Formula & Case & Method & Remark & q(EF = E_VBM), a-InGaZnO4 [e] & Most stable charge state when EF lies at the CBM of a-InGaZnO4 [e] \\
\hline
missing O atom with 2 H atoms added, near the boundary of amorphous Al2O3 on amorphous InGaZnO4 & 5.1 Å deep in a-Al2O3, measured from interface 2 & TASK & one site in one model; shallow levels aren't counted; the passivant doesn't stay bonded at the defect; includes a wider rearrangement of the stack & 4 & 2 \\
interstitial O near the interface of amorphous SiO2 on amorphous InGaZnO4 & 3.0 Å into the amorphous InGaZnO4 from interface 2, bonded to 1 In + 1 O at charge +1, bonded to 3 In at charge -2 & TASK & one site in one model; shallow levels aren't counted; includes a wider rearrangement of the stack; its depth differs with its charge & 1 & -2 \\